LiCa2Mg (No. 225), (001) plane strained biaxially by -1%
functional: PET-OMAD-S (machine-learned potential)
energy difference ΔE with respect to the unstrained lattice: 0.488 meV/atom
half-trace of the in-plane stress tensor (compression negative): -0.255 GPa